DFT results

* Bi2HgSrBa (No. 46): revTPSS (remark: doubtful: it includes the strain energy of another functional's geometry) mixing enthalpy with respect to Ibam Ba2HgBi2 and Ibam Sr2HgBi2 7.560 meV per atom
* Bi4Hg2SrBa3 (No. 8): DFT (PBE) (remark: doubtful: it includes the strain energy of another functional's geometry) mixing enthalpy with respect to Ibam Ba2HgBi2 and Ibam Sr2HgBi2 5.736 meV per atom